Simulation summary

m-O2Zr, defect pair of interstitial H and an O vacancy defect, charge +1, at a 3-fold site of O, C1 symmetry by HSE06 at r²SCAN's lattice (remark: the H fills the vacancy) => average distance between the defect H atom and 3 neighboring Zr atoms 2.175 Å